Compound, System, Theory, Remark, Result
T-phase (P42/nmc) Hf0.5Zr0.5O2 (110) film with 6 layers of metal ions and vacuum on both sides, "indexed on a 3.6 × 3.6 × 5.2 Å cell, Hf and Zr in alternate planes, with 1 HCl taken up on each face per 26 Å² cell", PBEsol on r2SCAN+rVV10 geometries, not checked against measurements; it may have no barrier to the lower form; only metastable, "γ_surf (mean of both faces, relative to the crystal and free HCl at 0 K) 0.80 J/m²; ΔE vs. bulk m-phase (P21/c) and free HCl at 0 K 324.6 meV per cation; binding energy per adsorbed HCl relative to the pristine film (negative for favorable binding) -1.741 eV"
a free-standing (100) film of 6 cation layers cut from monoclinic (P21/c) ZrO2, "at +1.5% biaxial strain, bare", HSE06 on r2SCAN+rVV10 geometries, not checked against measurements, "γ_surf (mean of both faces, relative to the equally strained crystal) 1.57 J/m²; relative energy (unstrained monoclinic P21/c bulk taken as zero) 488.2 meV per cation; excess energy of the equally strained parent bulk over the zero-strain bulk monoclinic polymorph (P21/c) 21.7 meV per cation; magnitude of the vacuum potential step across the slab 0.00 eV"
T-phase (P42/nmc) HfO2 (101) film with 5 layers of metal ions and vacuum on both sides, "indexed on a 3.6 × 3.6 × 5.2 Å cell, with 4 × (O replaced by 2 F) on each face per 45 Å² cell", PBEsol on r2SCAN+rVV10 geometries, not checked against measurements; it may have no barrier to the lower form; only metastable, "γ_surf (mean of both faces, relative to the crystal and free HF and H2O at 0 K) -0.83 J/m²; total energy referenced to the monoclinic (P21/c) bulk crystal and isolated HF and H2O at T = 0 K -98.0 meV per cation; total-energy change per oxygen atom of the bare film replaced by 2 F, with uptake of HF and release of H2O (exothermic if negative) -1.448 eV; magnitude of the vacuum potential step across the slab 0.00 eV"